r²SCAN with a full core hole gives an O atom (neighbours Ga at 1.80 Å (which has 4 O), Zn at 1.88 Å (4 O), Zn at 1.93 Å (5 O)) in gallium zinc oxide (amorphous, 1 Ga per 2 Zn) (quenched sample no. 2, free of defects, convolved with a 1 eV broadening function, energies calibrated on the observed peak of ZnO) (remark: not checked against measurements; a learned potential made the glass) a peak cross-section of the O K-edge absorption (1st of 4 peaks) of 0.94 Mb, a peak cross-section of the O K-edge absorption (2nd of 4 peaks) of 1.12 Mb, a peak cross-section of the O K-edge absorption (3rd of 4 peaks) of 0.70 Mb and a peak cross-section of the O K-edge absorption (4th of 4 peaks) of 0.48 Mb.